crystal & space group & system & functional & volume [Å³/atom] \\
\hline
monoclinic SnPt$_{2}$GeSe$_{2}$ & P2$_{1}$ & (001) biaxial strain, ε = -4.5% & HSE06 & 18.3 \\